DFT results

Crystal & Symmetry & Method & mh* (ab plane) [m_e] & Hole effective mass along the c axis [m_e] \\
\hline
CsBiHgBr6 & P312 & r2SCAN+rVV10 & 23 & 18 \\